First-principles data

## ordered Mg₀.₄Zn₀.₆S [R3m, no. 160], +1.5% biaxial strain in the (0001) plane
DFT (PBEsol) results
harmonic mean of the directional hole effective masses: 0.542 m0
total energy per atom referenced to zero strain: 3.402 meV per atom
average in-plane stress (tensile positive): 1.863 GPa

## Sn₂HfGeO₈ [Cm, no. 8]
rSCAN results
remark: doubtful
harmonic mean of the directional hole effective masses: 5.744 m0

## Ga₃GdO₆ [R3, no. 146]
DFT (PBE) results
remark: doubtful
harmonic mean of the directional hole effective masses: 3.142 m0

## ordered AlP₀.₅As₀.₅ [P3m1, no. 156], +1.2% shear strain between [0001] and [1-100]
DFT (PBE) results
harmonic mean of the directional hole effective masses: 0.355 m0

## InSc₂Y₃N₆ [P3m1, no. 156]
DFT (PBE) results
harmonic mean of the directional hole effective masses: 0.579 m0

## ordered SnS₁.₅Se₀.₅ [P3m1, no. 156]
optB88-vdW results
harmonic mean of the directional hole effective masses: 0.599 m0

## Ga₃InMg₂O₈ [R3̄m, no. 166], +1.6% biaxial strain in the (0001) plane
DFT (PBEsol) results
remark: doubtful
harmonic mean of the directional hole effective masses: 1.547 m0

## Al₃GaIn₂Sb₆ [P3m1, no. 156]
r2SCAN meta-GGA results
harmonic mean of the directional hole effective masses: 0.134 m0
Voigt–Reuss–Hill shear modulus: 28.37 GPa
E_VRH: 71.71 GPa
C11: 91.73 GPa
C12: 33.82 GPa

## HfMgSi₂O₇ [C2, no. 5], -1.2% biaxial strain in the (010) plane
r2SCAN+D3(BJ)-ATM results
harmonic mean of the directional hole effective masses: 2.532 m0
total energy per atom referenced to zero strain: 2.599 meV per atom
average in-plane stress (tensile positive): -3.107 GPa

## TlAgTeO₃ [Iba2, no. 45], +2.25% shear strain between [100] and [010]
rev-vdW-DF2 results
harmonic mean of the directional hole effective masses: 4.507 m0
total energy per atom referenced to zero strain: 0.224 meV per atom
shear component of the stress tensor: 0.174 GPa

## ordered Cd₀.₂Mg₀.₈O [I4̄m2, no. 119], -2.4% biaxial strain in the (001) plane, other dimensions held
DFT (PBEsol) results
remark: doubtful
harmonic mean of the directional hole effective masses: 1.471 m0

## AgNO2 [Imm2], +2.4% uniaxial strain along [100], other dimensions held
DFT-LDA results
harmonic mean of the directional hole effective masses: 1.359 m0
total energy per atom referenced to zero strain: 0.841 meV per atom
longitudinal stress in uniaxial tension (+) or compression (−): 0.867 GPa

## ordered Sc₀.₅Al₀.₅N [Cm, no. 8], +1.5% uniaxial strain along [001]
DFT (PBE) results
remark: doubtful
harmonic mean of the directional hole effective masses: 2.357 m0

## YSc2AlN4 [R3m]
optB86b-vdW results
remark: doubtful: the gap is so narrow that the bands may be inverted
harmonic mean of the directional hole effective masses: 0.410 m0

## stannic fluoride (SnF₄) [I4/mmm, no. 139], +1.6% biaxial strain in the (001) plane, other dimensions held
r2SCAN+D3(BJ) results
remark: doubtful
harmonic mean of the directional hole effective masses: 3.237 m0

## YScGa4N6 [Cm]
GLLB-SC results
harmonic mean of the directional hole effective masses: 1.558 m0

## β-TaNO [P21/c]
DFT (PBEsol) results
remark: doubtful
harmonic mean of the directional hole effective masses: 1.191 m0

## In₃AlPAs₃ [Pm, no. 6]
LAK results
remark: doubtful
harmonic mean of the directional hole effective masses: 0.179 m0

## Ge₄SSe₂Te [Pm, no. 6]
DFT-LDA results
harmonic mean of the directional hole effective masses: 0.531 m0

## TaScCl₈ [P2, no. 3], +2.25% shear strain between [010] and [100]
GLLB-SC results
remark: doubtful
harmonic mean of the directional hole effective masses: 2.298 m0

## ordered Na₀.₂₅Li₁.₇₅O [Cm, no. 8]
revTPSS results
remark: doubtful
harmonic mean of the directional hole effective masses: 3.040 m0

## AlGaLu₂O₆ [C2/m, no. 12]
DFT-LDA results
harmonic mean of the directional hole effective masses: 2.124 m0

## MoSSe [P6̄m2, no. 187], +3% uniaxial strain along [11-20], other dimensions held
rev-vdW-DF2 results
harmonic mean of the directional hole effective masses: 0.782 m0
total energy per atom referenced to zero strain: 9.425 meV per atom
longitudinal stress in uniaxial tension (+) or compression (−): 5.297 GPa

## ordered GaSe₀.₅S₀.₅ [P6̄m2, no. 187], +1% uniaxial strain along [1-100]
PBE+D3(BJ) results
harmonic mean of the directional hole effective masses: 0.284 m0
total energy per atom referenced to zero strain: 0.572 meV per atom
longitudinal stress in uniaxial tension (+) or compression (−): 0.908 GPa